Calculations on Ni5GaAs (P4/mmm) with optB86b-vdW yield a computed band gap of 0.00 eV.
Calculations on CdZn₃S₂Se₂ (Cmm2, no. 35) with DFT (PBEsol) (remark: doubtful) yield a static permittivity of 10.0.
With DFT-LDA, we obtain for MgCd5S2Te4 (P3m1) (at 6 GPa) a volume of 26.9 Å³ per atom.
With r2SCAN+SOC, we obtain for Ta₅Zn (P-62m, no. 189) a volume of 17.7 Å³ per atom.
With DFT-LDA, we obtain for Ca₆AgAuSn₄ (I4/mmm, no. 139) a computed band gap of 0.00 eV.
Calculations on CsZnScF₆ (P312, no. 149) with HSE06 hybrid DFT yield a computed band gap of 7.92 eV.
With r2SCAN+D3(BJ), we obtain for Bi₃S₃O₂ (I4/mmm, no. 139) (-3% uniaxial strain along [100]) an energy relative to the unstrained cell of 6.033 meV/atom and a uniaxial stress, positive in tension of -3.140 GPa.
Calculations on HfCdGa₂ (P4/mmm, no. 123) with DFT (PBEsol) yield a bulk modulus of 106 GPa.
Calculations on SnSi₅ (I-4m2, no. 119) (+3% uniaxial strain along [001]) with r2SCAN meta-GGA yield a lattice constant a of 3.938 Å, a lattice constant c of 17.46 Å, a density of 3.178 g/cm³, a mean distance to the nearest neighbour of 2.419 Å, a shortest distance from Sn to its first shell of neighbours of 2.566 Å and a longest distance from Sn to its first shell of neighbours of 2.566 Å.
With DFT (PBEsol), we obtain for Ga₂SSe₂ (I4₁md, no. 109) a volume of 27.2 Å³ per atom.
Calculations on V5Pd (Cmmm) (at 1.5 GPa) with r2SCAN meta-GGA yield a lattice constant a of 4.365 Å, a lattice constant b of 12.25 Å, a lattice constant c of 2.992 Å, a density of 7.497 g/cm³, a mean distance to the nearest neighbour of 2.493 Å and a shortest distance from Pd to its first shell of neighbours of 2.631 Å.
Calculations on LuScInF₇ (Amm2, no. 38) with DFT (PBEsol) yield a volume of 15.2 Å³ per atom.
With HSE06 hybrid DFT, we obtain for NbWHfC₃ (P3m1, no. 156) a density of states within about 0.2 eV of the Fermi level of 0.327 states/eV per atom, a shear modulus (Hill average) of 71.46 GPa, a Young's modulus (Hill average) of 193.5 GPa, an elastic constant C11 of 315.4 GPa, an elastic constant C12 of 180.9 GPa and an elastic constant C13 of 164.5 GPa.
With HSEsol, we obtain for NaH₂N (P-42₁m, no. 113) a computed smallest direct gap of 4.043 eV.
Calculations on KClF₂ (C2/m, no. 12) with r2SCAN meta-GGA yield an energy of formation of -1.82 eV per atom.
With vdW-DF-cx, we obtain for NiO₂ (P6₃mc, no. 186) (-0.75% biaxial strain in the (0001) plane) (remark: doubtful: it relaxed to a cell whose proportions differ from the given one's by over 8%) a volume of 9.5 Å³ per atom.